Compound, Symmetry, System, Theory, Remark, Result
Ba3MnSn2O9, P-3m1, "Nb substitutional on Sn (NbSn), 1/4 substitution", GGA-PBEsol, -, total magnetization of the cell 7 Bohr magnetons; largest single-site spin moment (m_max) 2.960 Bohr magnetons
antiferrodistortive SrTiO3, -, "Lu substitutional on Sr (LuSr), 1/8 substitution", LDA, doubtful, total magnetization of the cell 0.333 Bohr magnetons; largest single-site spin moment (m_max) 0.038 Bohr magnetons
NaH, Fm-3m, "neutral Na vacancy defect (VNa), 54-atom supercell", r²SCAN, -, total magnetization of the cell 1 Bohr magnetons; largest single-site spin moment (m_max) 0.035 Bohr magnetons
BaCa2As2O8, R-3, "neutral As vacancy defect (VAs), 26-atom supercell", SCAN+rVV10, -, total magnetization of the cell 1.003 Bohr magnetons
ZnGeO3, Pnma, "Mo substituting for Ge, 1 in 8", r²SCAN, -, total magnetization of the cell 2 Bohr magnetons; largest single-site spin moment (m_max) 1.204 Bohr magnetons
Ba3ZrTi2O9, Amm2, "H substitutional on O (HO) (next to 1 Ti), 1/18 substitution", HSE06, doubtful, total magnetization of the cell 0.500 Bohr magnetons; largest single-site spin moment (m_max) 0.125 Bohr magnetons
Mg2GaHg5Te8, I-42m, far configuration, MS-PBEl, doubtful, total magnetization of the cell 0.499 Bohr magnetons; largest single-site spin moment (m_max) 0.104 Bohr magnetons
2H-SiC, P63mc, "Au substituting for Si, 4.17% Au", MS-B86bl, -, total magnetization of the cell 3 Bohr magnetons; largest single-site spin moment (m_max) 0.563 Bohr magnetons